[PET-OMat-S (machine-learned potential)] hexagonal Mn3Sn (space group P63/mmc), (0001)-plane biaxial strain: +1.6%: cell volume per atom = 13 Å3/atom
[AM05] trigonal NbMoCN (space group P3m1): cell volume per atom = 10 Å3/atom
[PBE+D3(BJ)] monoclinic BiSb3Te6 (space group Cm), (100)-plane biaxial strain: +1%: cell volume per atom = 32 Å3/atom
[PW91] rhombohedral sodium bismuth sulfide (space group R-3m): cell volume per atom = 24 Å3/atom
[DFT-PBE] tetragonal Sc2AlGaN4 (space group P4/mmm): cell volume per atom = 11 Å3/atom
[AM05] cubic Ba2BiTaO6 (space group Fm-3m), +3% axial strain in the [111] direction: cell volume per atom = 16 Å3/atom
[EAM (force field)] trigonal FePtNi2 (space group P-3m1): cell volume per atom = 12 Å3/atom
[GFN1-xTB (tight binding)] rhombohedral ordered Sn0.125Ge0.75Si0.125 (space group R3m), (11-20)-plane biaxial strain: +2%: cell volume per atom = 26 Å3/atom